{"compound": "C₁₂H₁₄N₄", "space_group": "P1̄", "method": "r²SCAN+rVV10", "occupation n_2p per C atom": 2.8, "mean energy of the filled carbon 2p states measured from the valence band edge [eV]": -5.63, "occupation n_1s per H atom": 0.7, "mean energy of the filled hydrogen 1s states measured from the valence band edge [eV]": -6.38, "occupation n_2p per N atom": 3.8, "mean energy of the filled nitrogen 2p states measured from the valence band edge [eV]": -4.38}
{"compound": "Ag₂Ga₃Al₆", "space_group": "R3̄m", "method": "r²SCAN", "occupation n_4d per Ag atom": 9.8, "silver 4d band centre (filled states only, Fermi level at zero) [eV]": -5.82, "occupation n_4s per Ga atom": 1.2, "gallium 4s band centre (filled states only, Fermi level at zero) [eV]": -5.61, "occupation n_4p per Ga atom": 2.0, "gallium 4p band centre (filled states only, Fermi level at zero) [eV]": -4.51}
{"compound": "Rb₃Ba₂PaTe₆", "space_group": "C2/m", "method": "r²SCAN+rVV10", "occupation n_4p per Rb atom": 6.0, "mean energy of the filled rubidium 4p states measured from the valence band edge [eV]": -10.71, "occupation n_5p per Ba atom": 6.0, "mean energy of the filled barium 5p states measured from the valence band edge [eV]": -12.51, "occupation n_6d per Pa atom": 2.8, "occupation n_5f per Pa atom": 1.7}
{"compound": "AgCuZrS₃", "space_group": "Pnma", "method": "r²SCAN", "occupation n_4d per Ag atom": 9.8, "mean energy of the filled silver 4d states measured from the valence band edge [eV]": -3.77, "occupation n_3d per Cu atom": 9.6, "mean energy of the filled copper 3d states measured from the valence band edge [eV]": -2.55, "occupation n_4d per Zr atom": 2.7, "occupation n_3p per S atom": 4.8}
{"compound": "Cs₂Cu₃ZnF₁₂", "space_group": "R3̄m", "method": "r²SCAN", "occupation n_5p per Cs atom": 6.0, "cesium 5p band centre (filled states only, Fermi level at zero) [eV]": -6.49, "occupation n_3d per Cu atom": 8.8, "copper 3d band centre (filled states only, Fermi level at zero) [eV]": -3.90, "occupation n_3d per Zn atom": 9.9, "zinc 3d band centre (filled states only, Fermi level at zero) [eV]": -4.14}
{"compound": "Na₃Ac₂BiS₆", "space_group": "C2/m", "method": "r²SCAN+rVV10", "occupation n_3p per S atom": 4.8, "mean energy of the filled sulfur 3p states measured from the valence band edge [eV]": -1.34}
{"compound": "Ca₂AgAu₃Ga₄", "space_group": "P4̄m2", "method": "r²SCAN", "occupation n_4p per Ga atom": 2.6, "gallium 4p band centre (filled states only, Fermi level at zero) [eV]": -3.07}
{"compound": "CoMn₂S₄", "space_group": "C2/m", "method": "r²SCAN", "occupation n_3d per Co atom": 7.5, "cobalt 3d band centre (filled states only, Fermi level at zero) [eV]": -2.49, "occupation n_3d per Mn atom": 5.3, "manganese 3d band centre (filled states only, Fermi level at zero) [eV]": -3.53, "occupation n_3p per S atom": 4.8, "sulfur 3p band centre (filled states only, Fermi level at zero) [eV]": -3.86}
{"compound": "Hf4VZn3", "space_group": "P4/mmm", "method": "r²SCAN", "occupation n_5d per Hf atom": 3.4, "hafnium 5d band centre (filled states only, Fermi level at zero) [eV]": -1.95, "occupation n_3d per V atom": 3.8, "vanadium 3d band centre (filled states only, Fermi level at zero) [eV]": -1.84, "occupation n_3d per Zn atom": 9.9, "zinc 3d band centre (filled states only, Fermi level at zero) [eV]": -7.38}
{"compound": "LaY₅Te₆", "space_group": "C2/m", "method": "r²SCAN+rVV10", "occupation n_5d per La atom": 2.4, "occupation n_4f per La atom": 0.2, "lanthanum 4f band centre (filled states only, Fermi level at zero) [eV]": -2.01, "occupation n_4d per Y atom": 2.2, "occupation n_5s per Te atom": 1.6, "tellurium 5s band centre (filled states only, Fermi level at zero) [eV]": -12.87}
{"compound": "WCo₅", "space_group": "P6̄2m", "method": "r²SCAN", "occupation n_5d per W atom": 5.1, "tungsten 5d band centre (filled states only, Fermi level at zero) [eV]": -3.39, "occupation n_3d per Co atom": 7.8, "cobalt 3d band centre (filled states only, Fermi level at zero) [eV]": -2.45}
{"compound": "LiPaCSe", "space_group": "R-3m", "method": "r²SCAN", "occupation n_6d per Pa atom": 2.7, "occupation n_5f per Pa atom": 1.5, "mean energy of the filled protactinium 5f states measured from the valence band edge [eV]": -1.55, "occupation n_2p per C atom": 2.9, "mean energy of the filled carbon 2p states measured from the valence band edge [eV]": -1.88, "occupation n_4p per Se atom": 4.9}
{"compound": "ScVGe", "space_group": "I4/mmm", "method": "r²SCAN", "occupation n_4p per Ge atom": 3.4, "germanium 4p band centre (filled states only, Fermi level at zero) [eV]": -2.54}
{"compound": "TlICl₄", "space_group": "Fddd", "method": "r²SCAN+rVV10", "occupation n_6s per Tl atom": 2.0, "mean energy of the filled thallium 6s states measured from the valence band edge [eV]": -3.25, "occupation n_6p per Tl atom": 0.7, "occupation n_5p per I atom": 3.9, "occupation n_3p per Cl atom": 5.4, "mean energy of the filled chlorine 3p states measured from the valence band edge [eV]": -2.25}
{"compound": "Sr₂Cu₂Al₃", "space_group": "C2/m", "method": "r²SCAN", "occupation n_3d per Cu atom": 9.7, "copper 3d band centre (filled states only, Fermi level at zero) [eV]": -3.59, "occupation n_3p per Al atom": 2.8, "aluminum 3p band centre (filled states only, Fermi level at zero) [eV]": -2.69}
{"compound": "MnTeSe₄", "space_group": "C2/m", "method": "r²SCAN+rVV10", "occupation n_3d per Mn atom": 5.3, "manganese 3d band centre (filled states only, Fermi level at zero) [eV]": -3.64, "occupation n_5s per Te atom": 1.9, "tellurium 5s band centre (filled states only, Fermi level at zero) [eV]": -11.86, "occupation n_5p per Te atom": 3.2, "occupation n_4p per Se atom": 4.4}